DFT results

A substitutional tin impurity at the copper site (SnCu) in rhombohedral LaCuO$_3$ (sublattice concentration 1/8) was studied in r2SCAN+SOC, where its density of states N(E) averaged over approximately E$_F$ ± 0.4 eV equals 0.266 states/eV per atom.
A neutral nitrogen monovacancy (VN) (next to 6 Nb) in TaNb$_7$N$_5$ (Amm2) (periodic cell with 26 atoms) was studied in HSE06, where its density of states N(E) averaged over approximately E$_F$ ± 0.4 eV equals 0.466 states/eV per atom.